| compound | space group | method | atomic volume [Å^3/atom] |
|---|---|---|---|
| Ca2Cu2GaLaSe6 | Pm, No. 6 | HSE06 hybrid DFT | 24 |
| Al2As3Ga2P | F-43m, No. 216 | GFN1-xTB (tight binding) | 22 |